DFT results

r2SCAN+rVV10 gives the reaction BCl3 → BCl2* + Cl* (dissociative adsorption) on bare β-Si3N4(0001) (periodic cell with a 1.50 nm² cross section) (remark: not checked against measurements) a binding energy of the reactant to the surface (negative if bound) of -1.79 eV and a relative energy of the product (non-interacting reactants taken as zero) of -4.44 eV.
HSE06-D3(BJ)//r2SCAN+rVV10 predicts that the etch step (*Si)SiBr3 + HF(g) → *SiH + SiBr3F(g) (HF breaking the last Si-Si back bond) on Si(111):H (1 H per top Si) (periodic slab with a lateral area of 1.15 nm²) (remark: not checked against measurements) has an adsorption energy ΔE_ads of the unreacted species (more negative = more strongly bound) of -0.19 eV and an overall reaction energy (isolated reactants to isolated products) of -0.44 eV.